According to r2SCAN, Ca substituting for Al at the (01-12) twin boundary in corundum Al2O3 (substituting on the most open Al site, charge -1, one solute atom per 0.98 nm²) (remark: not checked against measurements; no finite-size charge correction) has an E_seg relative to a substitutional site in bulk Al2O3 (negative if bound) of -1.17 eV.